Within DD-PBE0 on HSE06 geometries, a lanthanum dopant on a zirconium site next to an interstitial hydrogen atom in m-ZrO$_2$ (charge -1, spin 1/2, about C1 symmetry, nucleus: Zr with 7 O at 2.14 to 2.23 Å and 1 H at 2.37 Å, with the most spin) (remark: hardly checked against measurements for such a metal; this charge is never the stable one; the orbital term is left out, and may be large; the isotropic part lacks core polarization) is found to have an axial ⁹¹Zr hyperfine coupling b (A∥ = a + 2b) of -12.1 MHz.

A titanium dopant on a hafnium site next to an interstitial hydrogen atom in ordered Hf$_{0.5}$Zr$_{0.5}$O$_2$ (space group Pc, #7) (polar orthorhombic phase, Hf and Zr in alternate (001) planes, charge -3, spin 1, about C1 symmetry, nucleus: Zr with 7 O at 2.07 to 2.34 Å, 3.4 Å from the atom with the most spin) was studied in PBEsol on HSE06 geometries (remark: hardly checked against measurements for such a metal; the isotropic part lacks core polarization), where its axial ⁹¹Zr hyperfine coupling b (A∥ = a + 2b) equals -0.69 MHz.